First-principles data

Compound & Case & Functional & Change in the cell's outward dipole (with the products adsorbed, from the surface before the step) [e Å] \\
\hline
silicon (100) surface in the 2×1 reconstruction with one hydrogen atom at each end of every dimer & etch step F2(g) → F (on a further Si and a further Si) + F (on the site's neighbour Si), with the surface's Si-Si parted (the first reaction of F2 near the Si-Si back bond of (*Si)2(*SiH)SiH; biaxially strained by +2%), simulation cell of 1.23 nm² & r²SCAN+rVV10 & -0.03 \\